Ba2YAg5S6 in C2/m, -0.5% biaxial strain in the (010) plane by r2SCAN → total (electronic + ionic) dielectric constant 14
Zr2Cu2GeSiP2 in P-4m2 by PET-MAD-S 1.6 (machine-learned potential) → minimum optical phonon frequency ω_min at the Γ point (imaginary modes negative) 102.9 1/cm
CdHg2Zn2S5 in I-4m2, at the lattice parameters of CdHg2Zn2Se5 by HSE06 → computed E_g^dir 1.217 eV
HfCu2 in I4/mmm by LDA+SOC → mean density of states in a window of roughly ±0.2 eV centred on E_F 0.483 states/eV per atom, average electron speed at the Fermi level 2.812 10⁵ m/s
Sr2AuO2Br in R-3m by r2SCAN → total (electronic + ionic) dielectric constant 8
Hf2ZrMoC4 in Pmmm by PBEsol+DMFT → largest long-lived d-shell local moment in the paramagnetic state 0.153 Bohr magnetons, largest instantaneous d-electron local moment 1.744 Bohr magnetons, quasiparticle mass renormalisation 1.053
Sc5Rh in C2/m by SOGGA → mean atomic volume 21 Å³ per atom
Ga5C3N in P63mc by LDA (remark: doubtful: it includes the strain energy of another functional's geometry) → heat of formation 0.3 eV/atom
BaAgSn in P-6m2 by HSE06 → minimum optical phonon frequency ω_min at the Γ point (imaginary modes negative) 87.39 1/cm
MgPbCdZnTe4 in P2/m by r2SCAN → theoretical density 6.589 g/cc, mean nearest-neighbor separation 2.911 angstrom, lattice parameter a 7.577 angstrom, b lattice parameter 4.260 angstrom, c 7.646 angstrom, β angle of the conventional unit cell 110.1 °
InB4N5 in Imm2 by PBEsol → minimum optical phonon frequency ω_min at the Γ point (imaginary modes negative) 158.7 1/cm
Ca8Cu3Ag in P422 by PBEsol → minimum optical phonon frequency ω_min at the Γ point (imaginary modes negative) -62.86 1/cm
h-boron nitride, +1% [11-20] uniaxial strain, lateral dimensions fixed by HSE06 → computed band-gap energy 5.4 eV; vs expt.: unstrained BN (hexagonal, P63/mmc): band gap 5.95 eV
Nb3Al3Si2C4 in P-3m1 by LDA → mean density of states in a window of roughly ±0.4 eV centred on E_F 0.331 states/eV per atom
NbV5Ir2 in P-4m2 by HSE06 → mean density of states in a window of roughly ±0.4 eV centred on E_F 0.445 states/eV per atom, Hill shear modulus 139.9 GPa, VRH-averaged elastic modulus E 356.8 GPa, highest phonon frequency at q = 0 for the cell used in the calculation 376.3 1/cm, ΔE_mix vs. Pm-3n Nb3Ir and Pm-3n V3Ir 42.01 meV/atom, VRH Poisson's ratio 0.275
SrZn3Ga in I4mm by PET-OMat-S (machine-learned potential) → elastic constant C44 26.09 GPa, VRH Poisson's ratio 0.315, speed of sound (longitudinal, polycrystalline) 3.562 km/s, aggregate shear-wave velocity V_S 1.851 km/s, Debye temperature derived from elastic moduli 223.9 K
NbZrCN in R3m by HSE06 → computed band-gap energy 0.0 eV
lanthanum digermanide in R-3m by r2SCAN → phonon-limited in-plane resistivity ρ_ab at room temperature 35.36 micro-ohm cm, ρ_c (phonon-limited, 300 K) 65.94 micro-ohm cm, electron-phonon coupling strength λ 0.497, electronic mean free path ℓ at room temperature 4.186 nm; vs expt.: LaGe2 (phase not stated): resistivity 87 μΩ cm (298 K)
Rb2AgAuTe2 in P-6m2 by HSE06 → computed E_g^dir 0.187 eV
Co2HfSi2 in I4/mmm by PBEsol → lattice parameter a 3.689 angstrom, c 9.522 angstrom, theoretical density 9.035 g/cc, mean nearest-neighbor separation 2.342 angstrom, minimum distance from Co to its nearest neighbors 2.214 angstrom, distance from cobalt to the furthest atom in its first coordination sphere 2.214 angstrom
LaPdMnGe2 in I-4m2, under 20 GPa pressure by r2SCAN (remark: doubtful) → mean atomic volume 17 Å³ per atom
CaHfGa in P4/nmm by PBEsol → heat of formation -0.3 eV/atom
Al4SeS3 in Cm, at the lattice parameters of Ga4SeS3 by M06-SX → computed band-gap energy 2.0 eV
AuSi in Immm, at the lattice parameters of CuSi by r2SCAN → mean density of states in a window of roughly ±0.2 eV centred on E_F 0.170 states/eV per atom, average electron speed at the Fermi level 9.286 10⁵ m/s